At the ωB97M-V/SMD//B3LYP-D4 level, Si(OH)3–N(CH3)SiH3 in aqueous solution (initial state, bond at the dash not yet attacked) shows a Wiberg index of the scissile Si–N bond to the leaving group of 0.76, a central Si atomic charge (IAO) of 1.90 e, an IAO charge on the leaving N of -1.04 e, an orbital energy of the HOMO of -9.445 eV and a LUMO energy (may be a diffuse state) of 0.720 eV. According to ωB97M-V/SMD//B3LYP-D4, the first intermediate in the aqueous cleavage of the Si-N bond of Si(NHSiH3)F2-NHSiH3 (a cluster model of silicon nitride) by HF with HCl (3 further explicit waters, etchant at 1 mol/L, its parts already together, associative path; at this point: adduct) has a Wiberg index of the scissile Si–N bond to the leaving group of 0.53, a central Si atomic charge (IAO) of 1.94 e and an IAO charge on the leaving N of -0.95 e. At the ωB97M-V/SMD//B3LYP-D4 level, the third transition state in the aqueous cleavage of the Si-N bond of SiF3-NHSiH3 (a cluster model of silicon nitride) by HF2⁻ with NH4⁺ (3 further explicit waters, etchant at 1 mol/L, its parts already together, associative path; at this point: Si-O forms) shows a Wiberg index of the scissile Si–N bond to the leaving group of 0.49, a central Si atomic charge (IAO) of 2.05 e, an IAO charge on the leaving N of -0.96 e and a Wiberg bond order (WBO) of the forming silicon–oxygen bond of 0.04. According to ωB97M-V/SMD//B3LYP-D4, INT3 of HF2⁻ attack on the Si-N bond of the Si₃N₄ cluster model SiF3-N(SiH3)2 in aqueous solution (4 further explicit waters, etchant at 1 mol/L, associative path; at this point: adduct) has a Wiberg index of the scissile Si–N bond to the leaving group of 0.41, a central Si atomic charge (IAO) of 1.98 e and an IAO charge on the leaving N of -1.10 e. According to ωB97M-V/SMD//B3LYP-D4, the fourth transition state in the aqueous cleavage of the Si-N bond of Si(NH2)2(OH)-NHSiH3 (a cluster model of silicon nitride) by HF with acetic acid (3 further explicit waters, etchant at 1 mol/L, its parts already together, associative path; at this point: H transfer) has a Wiberg index of the scissile Si–N bond to the leaving group of 0.66, a central Si atomic charge (IAO) of 1.80 e and an IAO charge on the leaving N of -1.19 e. According to ωB97M-V/SMD//B3LYP-D4, the third transition state in the aqueous cleavage of the Si-N bond of Si(OSiH3)(NH2)2-NHSiH3 (a cluster model of silicon oxynitride) by HF with HCl (3 further explicit waters, etchant at 1 mol/L, its parts already together, associative path; at this point: 3 H transfers) has a Wiberg index of the scissile Si–N bond to the leaving group of 0.59, a central Si atomic charge (IAO) of 1.79 e and an IAO charge on the leaving N of -1.13 e. According to ωB97M-V/SMD//B3LYP-D4, the transition state of the second step of aqueous silicon–nitrogen bond cleavage by OH⁻ in the silicon nitride model compound Si(OH)3–NHSiH3 (6 further explicit waters, etchant at 1 mol/L, associative path; at this point: 2 H transfers) has a Wiberg index of the scissile Si–N bond to the leaving group of 0.50, a central Si atomic charge (IAO) of 1.82 e and an IAO charge on the leaving N of -1.05 e. According to ωB97M-V/SMD//B3LYP-D4, the third transition state in the aqueous cleavage of the Si-N bond of Si(NH2)2(OH)-N(SiH3)2 (a cluster model of silicon nitride) by HF2⁻ with NH4⁺ (3 further explicit waters, etchant at 1 mol/L, its parts already together, associative path; at this point: Si-F forms) has a Wiberg index of the scissile Si–N bond to the leaving group of 0.72, a central Si atomic charge (IAO) of 1.84 e, an IAO charge on the leaving N of -1.33 e and a Wiberg bond order (WBO) of the forming silicon–fluorine bond of 0.08. At the ωB97M-V/SMD//B3LYP-D4 level, the first intermediate in the aqueous cleavage of the Si-N bond of Si(CH3)(NH2)2-NHSiH3 (a cluster model of SiCN) by F⁻ with NH4⁺ (3 further explicit waters, etchant at 1 mol/L, its parts already together, associative path; at this point: adduct) shows a Wiberg index of the scissile Si–N bond to the leaving group of 0.76, a central Si atomic charge (IAO) of 1.71 e, an IAO charge on the leaving N of -1.17 e and a Wiberg bond order of the new Si–F bond of 0.46. According to ωB97M-V/SMD//B3LYP-D4, the fifth transition state in the aqueous cleavage of the Si-N bond of SiF3-NHSiH3 (a cluster model of silicon nitride) by F⁻ (6 further explicit waters, etchant at 1 mol/L, associative path; at this point: Si-N breaks) has a Wiberg index of the scissile Si–N bond to the leaving group of 0.04, a central Si atomic charge (IAO) of 2.03 e and an IAO charge on the leaving N of -1.02 e. At the ωB97M-V/SMD//B3LYP-D4 level, the third transition state in the aqueous cleavage of the Si-N bond of Si(NH2)2-NH in the ring Si(NH2)2NH(SiH2NH)3 (a cluster model of silicon nitride) by HF with H3O⁺ (3 further explicit waters, etchant at 1 mol/L, its parts already together, associative path; at this point: 3 H transfers) shows a Wiberg index of the scissile Si–N bond to the leaving group of 0.66, a central Si atomic charge (IAO) of 1.74 e and an IAO charge on the leaving N of -1.12 e. According to ωB97M-V/SMD//B3LYP-D4, transition state 3 for aqueous-phase rupture of the Si–N bond by OH⁻ in a SiF3-NHSiH3 cluster representing silicon nitride (6 further explicit waters, etchant at 1 mol/L, associative path; at this point: 2 H transfers) has a Wiberg index of the scissile Si–N bond to the leaving group of 0.52, a central Si atomic charge (IAO) of 1.91 e and an IAO charge on the leaving N of -1.07 e. At the ωB97M-V/SMD//B3LYP-D4 level, the second intermediate in the aqueous cleavage of the Si-N bond of Si(OSiH3)2(NH2)-NHSiH3 (a cluster model of silicon oxynitride) by H3PO4 with H3O⁺ (3 further explicit waters, etchant at 1 mol/L, its parts already together, associative path; at this point: adduct) shows a Wiberg index of the scissile Si–N bond to the leaving group of 0.44, a central Si atomic charge (IAO) of 1.86 e and an IAO charge on the leaving N of -0.92 e. According to ωB97M-V/SMD//B3LYP-D4, aqueous SiF3-NHSi(NH2)3 (before any attack on the bond shown by the dash) has a Wiberg index of the scissile Si–N bond to the leaving group of 0.88, a central Si atomic charge (IAO) of 2.07 e, an IAO charge on the leaving N of -1.23 e, an orbital energy of the HOMO of -9.478 eV and a LUMO energy (may be a diffuse state) of 0.656 eV. According to ωB97M-V/SMD//B3LYP-D4, the second intermediate formed during Si–N scission of Si(NHSiH3)2(NH2)-NH2 (Si3N4 cluster model) by aqueous H3PO4 (3 further explicit waters, etchant at 1 mol/L, associative path; at this point: adduct) has a Wiberg index of the scissile Si–N bond to the leaving group of 0.44, a central Si atomic charge (IAO) of 1.73 e, an IAO charge on the leaving N of -0.76 e and a Wiberg bond order of the new Si–O bond of 0.65. According to ωB97M-V/SMD//B3LYP-D4, the SiF3-N(CH3)SiH3 cluster model of SiCN at the third transition state of silicon–nitrogen bond scission by HF2⁻ in water (3 further explicit waters, etchant at 1 mol/L, associative path; at this point: Si-O forms) has a Wiberg index of the scissile Si–N bond to the leaving group of 0.48, a central Si atomic charge (IAO) of 2.03 e, an IAO charge on the leaving N of -0.81 e and a Wiberg bond order (WBO) of the forming silicon–oxygen bond of 0.05. According to ωB97M-V/SMD//B3LYP-D4, the third transition state in the aqueous cleavage of the Si-N bond of Si(NH2)F2-N(SiH3)2 (a cluster model of silicon nitride) by OH⁻ with N(CH3)4⁺ (3 further explicit waters, etchant at 1 mol/L, its parts already together, associative path; at this point: H transfer) has a Wiberg index of the scissile Si–N bond to the leaving group of 0.42, a central Si atomic charge (IAO) of 1.85 e and an IAO charge on the leaving N of -1.19 e. At the ωB97M-V/SMD//B3LYP-D4 level, TS2 of the aqueous Si(NHSiH3)F2-NHSiH3 + H2O reaction assisted by NH3 (Si–N cleavage, cluster model of SiN_x) (3 further explicit waters, etchant at 1 mol/L, associative path; at this point: H transfer) shows a Wiberg index of the scissile Si–N bond to the leaving group of 0.58, a central Si atomic charge (IAO) of 1.87 e and an IAO charge on the leaving N of -1.05 e.